DFT results

tetragonal In2ZnGeN4(100) slab in I-42m, tetragonal, t_film = 11.9 Å | HISS | electron affinity: 5.9 eV
InSiTe3, isolated sheet | DFT (PBEsol) | electron affinity: 4.4 eV
monoclinic Y2MgTe4(110) slab in C2/m, monoclinic, t_film = 12.2 Å | HISS | electron affinity: 3.6 eV
cubic strontium hexafluorotitanate(110) slab in Fm-3m, cubic, t_film = 9.1 Å | HISS | electron affinity: 4.1 eV
monoclinic Sn3GeS4Se4 in Pm, monoclinic, isolated sheet, 2L | HSE06+D3 | electron affinity: 5.2 eV
trigonal RhNaRb2Cl6(10-10) slab in P-3m1, trigonal, t_film = 18.0 Å | HSE06 hybrid DFT | electron affinity: 2.9 eV
tetragonal PbZrO4(110) slab in I41md, tetragonal, t_film = 12.3 Å | HSE06 hybrid DFT | electron affinity: 6.0 eV
monoclinic Ge3SiC(010) slab in Cm, monoclinic, t_film = 5.5 Å | r2SCAN meta-GGA | electron affinity: 4.3 eV
tetragonal Al2Ga3N2P3(100) slab in I-4m2, tetragonal, t_film = 7.2 Å | HSE12s | electron affinity: 4.0 eV
rhombohedral Y2MgGeO6(11-20) slab in R-3, rhombohedral, t_film = 5.4 Å | DFT (PBEsol) | electron affinity: 3.1 eV
lanthanum dititanate, slab cut parallel to the (110) plane, approximately 12 Å thick, indexed in the ordered unit cell, with S on the outermost O sites | r2SCAN meta-GGA | electron affinity: 3.1 eV
trigonal H2P2ZrO6 in P-3, trigonal, isolated sheet, 1 monolayer | DFT-LDA | electron affinity: 2.3 eV
tetragonal AuGeP2(110) slab in I-42d, tetragonal, t_film = 7.8 Å | optB88-vdW | electron affinity: 5.2 eV
rhombohedral Ga5N2As2Sb(11-20) slab in R3m, rhombohedral, t_film = 7.4 Å | DFT (PBEsol) | electron affinity: 3.8 eV
orthorhombic PtCaAs(110) slab in Pmc21, orthorhombic, t_film = 11.7 Å | DFT (PBEsol) | electron affinity: 3.6 eV
AgBO2 in I-42d, (110) surface, 4.9 Å film | DFT-LDA | electron affinity: 4.4 eV
monoclinic BiCaO3(010) slab in P21/c, monoclinic, t_film = 6.0 Å | r2SCAN+D3(BJ) | electron affinity: 4.4 eV
CeH2P2O6, isolated sheet | GAM | electron affinity: 6.0 eV
SnZrSe4, isolated sheet | AM05 | electron affinity: 5.5 eV
MnAuO3 in P21/m, (100) surface, 8.9 Å film | HISS (remark: not the ground state) | electron affinity: 7.7 eV
hexagonal YH2Cl(11-20) slab in P6/mmm, hexagonal, t_film = 15.2 Å | r2SCAN meta-GGA | electron affinity: 3.4 eV
ScLiSi2O6 pyroxene(001) slab in C2/c, monoclinic, t_film = 10.1 Å | HSE06 hybrid DFT | electron affinity: 2.2 eV
monoclinic BiMnCuSe3(100) slab in P21/m, monoclinic, t_film = 15.1 Å | HISS (remark: not the ground state) | electron affinity: 4.2 eV
orthorhombic Al3B2As5(100) slab in Imm2, orthorhombic, t_film = 3.7 Å | r2SCAN meta-GGA | electron affinity: 3.9 eV
orthorhombic cadmium telluride(001) slab in Pnma, orthorhombic, t_film = 15.3 Å | TPSS | electron affinity: 4.0 eV; vs expt.: CdTe (zinc blende, F-43m): electron affinity = 4.28 eV (300 K)
Al2Si2O7, (010) film, about 12 Å thick (on the ordered crystal's own axes) | HSE06 hybrid DFT | electron affinity: 2.3 eV
trigonal Al3InP2Sb2(11-20) slab in P3m1, trigonal, t_film = 10.4 Å | HSE06 hybrid DFT | electron affinity: 3.7 eV
rhombohedral PdBa2Se(11-20) slab in R-3m, rhombohedral, t_film = 4.6 Å | mBEEF | electron affinity: 2.1 eV
MgPbSSe in P-6m2, (11-20) surface, 4.0 Å film | HSE06 hybrid DFT | electron affinity: 3.1 eV
1T-hafnium diselenide, isolated sheet, 4L | r2SCAN meta-GGA | electron affinity: 5.0 eV
rhombohedral silver chloride(11-20) slab in R3m, rhombohedral, t_film = 6.3 Å | DFT (PBEsol) | electron affinity: 4.5 eV; vs expt.: AgCl (Fm-3m): electron affinity = 3 eV
orthorhombic ordered CdS0.5Se0.5(010) slab in Pmmn, orthorhombic, t_film = 11.0 Å | r2SCAN+rVV10 | electron affinity: 4.8 eV